First-principles data

* Cs2HPO4·2H2O (P21/c): r2SCAN mean net atomic charge of Cs from Bader analysis 0.91 e, mean net atomic charge of H from Bader analysis 0.63 e, mean net atomic charge of P from Bader analysis 3.85 e, mean net atomic charge of O from Bader analysis -1.47 e
* Sr2Be2SnO6 (R-3m): r2SCAN mean net atomic charge of Sr from Bader analysis 1.63 e, mean net atomic charge of Be from Bader analysis 1.74 e, mean net atomic charge of Sn from Bader analysis 2.60 e, mean net atomic charge of O from Bader analysis -1.56 e
* Ca6SbAs3 (Cmc21): r2SCAN+rVV10 mean net atomic charge of Ca from Bader analysis 1.40 e, mean net atomic charge of Sb from Bader analysis -2.00 e, mean net atomic charge of As from Bader analysis -2.13 e
* CsZnAlF6 (Imma): r2SCAN mean net atomic charge of Cs from Bader analysis 0.95 e, mean net atomic charge of Zn from Bader analysis 1.54 e, mean net atomic charge of Al from Bader analysis 2.64 e, mean net atomic charge of F from Bader analysis -0.85 e
* LaBiSb (Cmce): r2SCAN+rVV10 mean net atomic charge of La from Bader analysis 1.51 e, mean net atomic charge of Bi from Bader analysis -0.48 e, mean net atomic charge of Sb from Bader analysis -1.03 e
* BaAlSbSe4 (P21/m): r2SCAN+rVV10 mean net atomic charge of Ba from Bader analysis 1.51 e, mean net atomic charge of Al from Bader analysis 2.24 e, mean net atomic charge of Sb from Bader analysis 1.07 e, mean net atomic charge of Se from Bader analysis -1.20 e
* Sr5SnTe6 (C2/m): r2SCAN+rVV10 mean net atomic charge of Sr from Bader analysis 1.48 e, mean net atomic charge of Sn from Bader analysis 0.80 e, mean net atomic charge of Te from Bader analysis -1.36 e
* europium(III) tungstate (C2/c): r2SCAN mean net atomic charge of Eu from Bader analysis 2.24 e, mean net atomic charge of W from Bader analysis 3.03 e, mean net atomic charge of O from Bader analysis -1.13 e
* zirconium tungstate (C2/m): r2SCAN+rVV10 mean net atomic charge of Zr from Bader analysis 2.79 e, mean net atomic charge of W from Bader analysis 3.04 e, mean net atomic charge of O from Bader analysis -1.11 e
* V3Ru7 (Immm): r2SCAN mean net atomic charge of V from Bader analysis 1.15 e, mean net atomic charge of Ru from Bader analysis -0.49 e
* MnAu14Al (P4/mmm): r2SCAN mean net atomic charge of Mn from Bader analysis 1.10 e, mean net atomic charge of Au from Bader analysis -0.20 e, mean net atomic charge of Al from Bader analysis 1.75 e
* RbAgMn2Br6 (C2/c): r2SCAN+U+rVV10 mean net atomic charge of Rb from Bader analysis 0.84 e, mean net atomic charge of Ag from Bader analysis 0.50 e, mean net atomic charge of Mn from Bader analysis 1.32 e, mean net atomic charge of Br from Bader analysis -0.66 e